{"formula": "Mg2Cd4Se3Te3", "sg": "Cm", "case": "Sb substituting for Mg (next to 3 Se and 1 Te), 1 in 6", "xc": "DFT-LDA", "remark": "doubtful: the moment doesn't fit the electron count, so bands are partly filled on this k-mesh", "net spin magnetic moment per cell [Bohr magnetons]": 0.749, "highest spin magnetic moment among all atomic sites [Bohr magnetons]": 0.194}
{"formula": "rubidium potassium lead iodide (RbKPb2I6)", "sg": "R3, #146", "case": "Se_I (site 1 of 2), substitution level 1/18", "xc": "GGA-PBEsol", "remark": "doubtful: the moment doesn't fit the electron count, so bands are partly filled on this k-mesh", "net spin magnetic moment per cell [Bohr magnetons]": 0.778, "highest spin magnetic moment among all atomic sites [Bohr magnetons]": 0.260}
{"formula": "AgBC4N4 (silver tetracyanoborate)", "sg": "P-43m, #215", "case": "Hf_Ag, substitution level 1/4", "xc": "AM05", "net spin magnetic moment per cell [Bohr magnetons]": 0.998, "highest spin magnetic moment among all atomic sites [Bohr magnetons]": 0.355}
{"formula": "chalcopyrite silver aluminum diselenide", "case": "Pd_Ag, substitution level 1/10", "xc": "TASK", "net spin magnetic moment per cell [Bohr magnetons]": 0.991, "highest spin magnetic moment among all atomic sites [Bohr magnetons]": 0.628}
{"formula": "elpasolite CuF6NaRb2", "case": "Au_Cu, substitution level 1/4", "xc": "HLE17", "net spin magnetic moment per cell [Bohr magnetons]": 4, "highest spin magnetic moment among all atomic sites [Bohr magnetons]": 0.990}
{"formula": "4H-SiC", "sg": "P63mc", "case": "Zn substituting for Si (site 2 of 2), 1 in 16", "xc": "GGA-PBEsol", "remark": "doubtful", "net spin magnetic moment per cell [Bohr magnetons]": 0.183, "highest spin magnetic moment among all atomic sites [Bohr magnetons]": 0.021}
{"formula": "Sr3V2O8", "sg": "R-3m", "case": "Sn substituting for V, 25% Sn", "xc": "r2SCAN+rVV10", "net spin magnetic moment per cell [Bohr magnetons]": 1}
{"formula": "calcium iron gallium oxide (CaFeGaO4)", "sg": "Cmcm, #63", "case": "Co_Fe, substitution level 1/6", "xc": "r2SCAN+rVV10", "net spin magnetic moment per cell [Bohr magnetons]": 1, "highest spin magnetic moment among all atomic sites [Bohr magnetons]": 3.825}
{"formula": "B-niobia", "sg": "C2/c, #15", "case": "Se_Nb, substitution level 1/8", "xc": "r2SCAN-L", "net spin magnetic moment per cell [Bohr magnetons]": 1, "highest spin magnetic moment among all atomic sites [Bohr magnetons]": 0.180}
{"formula": "Ca3V2O8 (calcium orthovanadate)", "sg": "C2/m, #12", "case": "Ir_Ca (site 1 of 2), substitution level 1/12", "xc": "r²SCAN", "net spin magnetic moment per cell [Bohr magnetons]": 1, "highest spin magnetic moment among all atomic sites [Bohr magnetons]": 0.627}
{"formula": "AlAs3B2", "sg": "P3m1, #156", "case": "Si_As (next to 3 Al and 1 B), substitution level 1/27", "xc": "r²SCAN", "remark": "doubtful", "net spin magnetic moment per cell [Bohr magnetons]": 0.366, "highest spin magnetic moment among all atomic sites [Bohr magnetons]": 0.036}
{"formula": "chalcopyrite silver gallium diselenide", "case": "Ru_Ga, substitution level 1/10", "xc": "vdW-DF2", "remark": "doubtful: the moment doesn't fit the electron count, so bands are partly filled on this k-mesh", "net spin magnetic moment per cell [Bohr magnetons]": 0.749, "highest spin magnetic moment among all atomic sites [Bohr magnetons]": 0.527}
{"formula": "Al6As6GaP", "sg": "R3m, #160", "case": "V_As⁰ (site 2 of 6), 42-site supercell", "xc": "MS1", "remark": "doubtful", "net spin magnetic moment per cell [Bohr magnetons]": 1}
{"formula": "strontium bismuth oxide (SrBi2O6)", "sg": "P-31m, #162", "case": "Hf_Bi, substitution level 1/6", "xc": "vdW-DF-cx", "net spin magnetic moment per cell [Bohr magnetons]": 1, "highest spin magnetic moment among all atomic sites [Bohr magnetons]": 0.121}
{"formula": "Br6GeRbSb", "sg": "P312, #149", "case": "F_i⁰, 27-site supercell", "xc": "DFT-LDA", "remark": "doubtful", "net spin magnetic moment per cell [Bohr magnetons]": 0.000, "highest spin magnetic moment among all atomic sites [Bohr magnetons]": 0.000}
{"formula": "MgHgSi2P4", "sg": "I-4", "case": "Ag substituting for Mg, 1 in 8", "xc": "GGA-PBEsol", "remark": "doubtful: the moment doesn't fit the electron count, so bands are partly filled on this k-mesh", "net spin magnetic moment per cell [Bohr magnetons]": 0.749, "highest spin magnetic moment among all atomic sites [Bohr magnetons]": 0.083}
{"formula": "Fe-Ir compound FeIr3", "sg": "Pm-3m, #221", "case": "Mg_Fe, substitution level 1/8", "xc": "SCAN+rVV10", "remark": "doubtful", "net spin magnetic moment per cell [Bohr magnetons]": 23.09}
{"formula": "BaO7Te2Zn", "sg": "Ama2, #40", "case": "Sb_Te (6-fold site), substitution level 1/8", "xc": "GGA-PBEsol", "remark": "doubtful", "net spin magnetic moment per cell [Bohr magnetons]": 0.420, "highest spin magnetic moment among all atomic sites [Bohr magnetons]": 0.042}
{"formula": "barium magnesium hydride (Ba2MgH6)", "sg": "Fm-3m, #225", "case": "Ag_Mg, substitution level 1/8", "xc": "GGA-PBEsol", "remark": "doubtful: the moment doesn't fit the electron count, so bands are partly filled on this k-mesh", "net spin magnetic moment per cell [Bohr magnetons]": 0.866, "highest spin magnetic moment among all atomic sites [Bohr magnetons]": 0.200}
{"formula": "AgO3Te", "sg": "P21/m, #11", "case": "Bi_Te (6-fold site), substitution level 1/8", "xc": "DFT-LDA", "net spin magnetic moment per cell [Bohr magnetons]": 0.994, "highest spin magnetic moment among all atomic sites [Bohr magnetons]": 0.277}
{"formula": "Rb-K-Bi compound RbK2Bi", "sg": "P-6m2, #187", "case": "Ba_K (next to 3 Bi and 6 K), substitution level 1/12", "xc": "BLYP", "remark": "doubtful: the moment doesn't fit the electron count, so bands are partly filled on this k-mesh", "net spin magnetic moment per cell [Bohr magnetons]": 0.750, "highest spin magnetic moment among all atomic sites [Bohr magnetons]": 0.093}
{"formula": "wadsleyite (magnesium orthosilicate)", "case": "Ti_Mg (site 1 of 3), substitution level 1/8", "xc": "r²SCAN", "net spin magnetic moment per cell [Bohr magnetons]": 2, "highest spin magnetic moment among all atomic sites [Bohr magnetons]": 1.389}
{"formula": "cadmium tin zinc telluride (CdSnZn2Te4)", "sg": "I-4, #82", "case": "Sb_Cd, substitution level 1/4", "xc": "r2SCAN+rVV10", "remark": "doubtful", "net spin magnetic moment per cell [Bohr magnetons]": 0.500, "highest spin magnetic moment among all atomic sites [Bohr magnetons]": 0.167}
{"formula": "tantalum niobium oxide (TaNbO5)", "sg": "Cc, #9", "case": "H_i⁰, 28-site supercell", "xc": "DFT-LDA", "net spin magnetic moment per cell [Bohr magnetons]": 1, "highest spin magnetic moment among all atomic sites [Bohr magnetons]": 0.503}
{"formula": "open-framework Si (Si24)", "sg": "Cmcm", "case": "Ag substituting for Si (site 2 of 3), 1 in 36", "xc": "SCC-DFTB (tight binding)", "remark": "doubtful: the moment doesn't fit the electron count, so bands are partly filled on this k-mesh", "net spin magnetic moment per cell [Bohr magnetons]": 0.539, "highest spin magnetic moment among all atomic sites [Bohr magnetons]": 0.137}
{"formula": "PtCu3", "sg": "Pm-3m", "case": "Co substituting for Pt, 1 in 8", "xc": "r²SCAN", "remark": "doubtful", "net spin magnetic moment per cell [Bohr magnetons]": 1.944}
{"formula": "tin zinc oxide (Sn3ZnO4)", "sg": "Amm2, #38", "case": "Ga_Zn (site 1 of 2), substitution level 1/4", "xc": "r2SCAN+rVV10", "net spin magnetic moment per cell [Bohr magnetons]": 1, "highest spin magnetic moment among all atomic sites [Bohr magnetons]": 0.159}
{"formula": "YAlO3", "sg": "Pnma", "case": "Sn substituting for Y, 1 in 8", "xc": "GGA-PBEsol", "net spin magnetic moment per cell [Bohr magnetons]": 1, "highest spin magnetic moment among all atomic sites [Bohr magnetons]": 0.229}
{"formula": "Mo3S5Te", "case": "I_S (site 3 of 5) in a sheet, substitution level 1/15", "xc": "r²SCAN", "net spin magnetic moment per cell [Bohr magnetons]": 1, "highest spin magnetic moment among all atomic sites [Bohr magnetons]": 0.418}
{"formula": "In4AlSb5", "sg": "I-4", "case": "Ti substituting for Al, 1 in 4", "xc": "BEEF-vdW", "remark": "doubtful: the moment doesn't fit the electron count, so bands are partly filled on this k-mesh", "net spin magnetic moment per cell [Bohr magnetons]": 0.750, "highest spin magnetic moment among all atomic sites [Bohr magnetons]": 0.699}
{"formula": "As4In8P3Sb", "sg": "R3m, #160", "case": "V_In⁰ (site 8 of 8), 48-site supercell", "xc": "DFT-LDA", "remark": "doubtful: the moment doesn't fit the electron count, so bands are partly filled on this k-mesh", "net spin magnetic moment per cell [Bohr magnetons]": 1.869, "highest spin magnetic moment among all atomic sites [Bohr magnetons]": 0.609}
{"formula": "barium bismuth sulfide (Ba4Bi2S)", "sg": "C2/m, #12", "case": "V_S⁰, 28-site supercell", "xc": "AM05", "net spin magnetic moment per cell [Bohr magnetons]": 0.000, "highest spin magnetic moment among all atomic sites [Bohr magnetons]": 0.000}